Simulation summary

Task: estimate the HSE result for a Sn substitutional on Te in alpha-tellurium(IV) oxide (P41212, No. 92) (remark: further charges may be stable).
Answer: ZPL for capture of a valence-band hole (initial charge state -1) 2.34 eV, Franck–Condon relaxation energy on hole trapping by the -1 charge state 1.13 eV, average phonon energy ⟨ħω⟩ for hole trapping at a defect of charge -1 53 meV, lower bound on the Huang–Rhys factor S for hole capture in charge state -1 21.3, classical energy barrier for hole capture by multiphonon emission at charge -1 0.32 eV and free-to-bound emission peak (radiative hole capture, initial q = -1) 1.21 eV

Task: estimate the r2SCAN with HSE06 band edges result for a N substitutional on Se in Cu3Ga3SiSe8 (P-4, No. 81) (4h site at (0.25, 0.25, 0.39), under the most favorable growth conditions for the defect) (remark: further charges may be stable).
Answer: formation energy ΔEf with the Fermi level at the center of the bandgap 2.15 eV

Q: What does r2SCAN+rVV10 with HSE06 band edges give for Sb on Ge's site in beta-GeS2 (P21/c) (site 4e at 0.34 0.5 0.7)?
A: The number of singly occupied orbitals in the +1 charge state is 0.00, the number of singly occupied orbitals in the 0 charge state is 1 and the number of singly occupied orbitals in the -1 charge state is 0.00.

Task: estimate the r²SCAN result for the (10-3) surface of LaErS3 (P21/m, No. 11) (terminated by S over Er, ErS, LaS and S) (remark: 4f levels left out).
Answer: occupied surface-state level above the bulk VBM 0.12 eV and tensile surface stress τ averaged over in-plane directions 0.8 N/m

Task: estimate the HSE result for a Br substitutional on Se in NaDySe2 (R-3m, No. 166) (remark: 4f levels left out).
Answer: (0/+) donor level above the valence band 2.58 eV and (0/+) donor level below the conduction band 0.04 eV

Q: What does HSE give for the (011) surface of Li3AuS2 (Ibam, No. 72) (terminated by a half layer of Li over S, from the bulk band edges)?
A: The E_vac − E_CBM is 2.74 eV.

Q: What does DD-RSH-CAM give for P on the Si site in cadmium silicon diphosphide chalcopyrite (remark: further charges may be stable)?
A: The (−/+) transition level above the valence band is 1.84 eV and the (−/+) transition level below the conduction band is 0.20 eV.

Task: estimate the r2SCAN with HSE06 band edges result for a Ru interstitial in NaYRuH6 (F-43m, No. 216) (at the allowed chemical potentials that minimize its formation energy) (remark: further charges may be stable).
Answer: formation energy ΔEf with the Fermi level at the center of the bandgap 0.46 eV